DFT results

r2SCAN with HSE06 band edges predicts that Mo3Si on AlGaAs2(110) (remark: this method failed a lab check: a barrier's change between two contacts on one III–V crystal; this method failed a lab check: a barrier's change between two nitrides or other such compounds on Si or Ge) has an electron barrier height of 0.85 eV and a hole barrier height of 0.89 eV.
r2SCAN+rVV10 with HSE06 band edges gives the Mg2SiO4 (100)/BaHBr (001) heterojunction a valence-band offset (Mg2SiO4 minus BaHBr) of -1.21 eV and a conduction-band offset (Mg2SiO4 minus BaHBr) of 1.49 eV.